cubic BaGePd in P2₁3 by r2SCAN -> minimum Pd–Ge interatomic distance 2.45 Å, minimum Ba–Pd interatomic distance 3.19 Å
cubic Al₂NNb₃ in P4₁32 by r2SCAN -> minimum Nb–N interatomic distance 2.20 Å, shortest Al–Al distance 2.60 Å
rhombohedral Cl₆Cs₂LiMo in R3̄m by r²SCAN+U+rVV10 -> minimum Mo–Cl interatomic distance 2.47 Å, minimum Li–Cl interatomic distance 2.54 Å, minimum Cs–Cl interatomic distance 3.60 Å
orthorhombic LaPdZn₃ in Cmcm by r2SCAN -> minimum Pd–Zn interatomic distance 2.51 Å, shortest Zn–Zn distance 2.55 Å, minimum La–Pd interatomic distance 3.03 Å
hexagonal BaGaSn in P6₃/mmc by r2SCAN -> minimum Ga–Sn interatomic distance 2.74 Å, minimum Ba–Ga interatomic distance 3.41 Å, minimum Ba–Sn interatomic distance 3.59 Å
monoclinic FeNi₄Zn in C2/m by r2SCAN -> shortest Ni–Ni distance 2.44 Å, minimum Fe–Ni interatomic distance 2.47 Å, minimum Ni–Zn interatomic distance 2.51 Å
Sc3RhIn2GaGe2 in Amm2 by r2SCAN -> minimum Rh–Ga interatomic distance 2.56 Å, minimum Ga–Ge interatomic distance 2.60 Å, minimum In–Ge interatomic distance 2.69 Å, minimum Sc–Rh interatomic distance 2.75 Å, minimum Sc–Ge interatomic distance 2.89 Å
Hf3Pt4Zn2 in C2/m by r2SCAN -> minimum Pt–Zn interatomic distance 2.57 Å, minimum Hf–Pt interatomic distance 2.73 Å
Nb3CoN in Cmcm by r2SCAN -> minimum Nb–N interatomic distance 2.16 Å, minimum Nb–Co interatomic distance 2.54 Å
CuRhAsO6 in P-31c by r2SCAN -> minimum As–O interatomic distance 1.84 Å, minimum Rh–O interatomic distance 1.95 Å, minimum Cu–O interatomic distance 2.06 Å
hexagonal Ca₅ClO₁₂P₃ in P6₃/m by r2SCAN -> minimum P–O interatomic distance 1.53 Å, minimum Ca–O interatomic distance 2.29 Å, minimum Ca–Cl interatomic distance 2.98 Å
monoclinic Cs₃NaTe₆U₂ in C2/m by r²SCAN+rVV10 -> minimum U–Te interatomic distance 3.07 Å, minimum Na–Te interatomic distance 3.25 Å, minimum Cs–Te interatomic distance 3.71 Å
triclinic AgNp₂Se₆Tl₂ in P1̄ by r²SCAN+rVV10 -> minimum Ag–Se interatomic distance 2.72 Å, minimum Np–Se interatomic distance 2.80 Å, minimum Tl–Se interatomic distance 3.13 Å
monoclinic O₆PtSr₂Zn in P2₁/c by r2SCAN -> minimum Pt–O interatomic distance 1.95 Å, minimum Zn–O interatomic distance 2.05 Å, minimum Sr–O interatomic distance 2.51 Å
orthorhombic Br₄EuK₂ in Pbam by r²SCAN+rVV10 -> minimum Eu–Br interatomic distance 2.97 Å, minimum K–Br interatomic distance 3.24 Å
monoclinic Cd₂K₃RbSn₂ in Pm by r2SCAN -> minimum Cd–Sn interatomic distance 2.78 Å, minimum K–Sn interatomic distance 3.72 Å, shortest K–K distance 3.79 Å, minimum Rb–K interatomic distance 3.80 Å
monoclinic C₅Cl₅N in Pc by r²SCAN+rVV10 -> minimum C–N interatomic distance 1.32 Å, shortest C–C distance 1.40 Å, minimum C–Cl interatomic distance 1.70 Å
tetragonal ordered Hg₀.₅Zn₀.₅S in I4̄2d by r2SCAN -> minimum Zn–S interatomic distance 2.34 Å, minimum Hg–S interatomic distance 2.56 Å
K3Zn2NiF9 in P-3m1 by r²SCAN+U -> minimum Ni–F interatomic distance 2.01 Å, minimum Zn–F interatomic distance 2.02 Å, minimum K–F interatomic distance 2.85 Å
monoclinic Cl₆CsW in C2/c by r²SCAN+U+rVV10 -> minimum W–Cl interatomic distance 2.33 Å, minimum Cs–Cl interatomic distance 3.53 Å
orthorhombic IrPt₂Zn₄ in Cmmm by r2SCAN -> minimum Ir–Zn interatomic distance 2.58 Å, minimum Pt–Zn interatomic distance 2.58 Å
Fr2UCl6 in P-3m1 by r²SCAN+U -> minimum U–Cl interatomic distance 2.64 Å, minimum Fr–Cl interatomic distance 3.78 Å
tetragonal AsMnORh in P4/nmm by r²SCAN+rVV10 -> minimum Mn–O interatomic distance 2.02 Å, minimum Rh–As interatomic distance 2.40 Å
orthorhombic CuSn₆Sr₂ in Amm2 by r2SCAN -> minimum Cu–Sn interatomic distance 2.57 Å, shortest Sn–Sn distance 2.85 Å, minimum Sr–Sn interatomic distance 3.41 Å